{"compound": "Li2Ge2Se3", "space_group": "C2/m, monoclinic", "method": "sX-LDA", "computed band-gap energy [eV]": 0.9}